Simulation summary

orthorhombic Bi2Mn [Pnnm] by r²SCAN (remark: not the ground state) => average DOS within approximately ±0.2 eV of the Fermi level 0.419 states/eV per atom, spin polarization near EF 1.63 %, maximum local spin moment 3.613 μB
dhcp Au by r2SCAN+rVV10 => average DOS within approximately ±0.2 eV of the Fermi level 0.274 states/eV per atom, average vF 13.98 10⁵ m/s
Ta3Nb2Au [P4/mmm] by GGA-PBEsol => average DOS within approximately ±0.2 eV of the Fermi level 0.916 states/eV per atom, VRH shear modulus G 58.12 GPa, E_Hill 159.2 GPa, elastic modulus C11 275.7 GPa, elastic modulus C12 185.4 GPa, elastic modulus C13 158.1 GPa
tetragonal CoFeSi2Sr [I-4m2], (001) in-plane biaxial strain of +2.25% by MS-B86bl => average DOS within approximately ±0.2 eV of the Fermi level 0.520 states/eV per atom, strain energy Es 11.97 meV/atom, average in-plane stress (σxx + σyy)/2 (tensile > 0) 5.168 GPa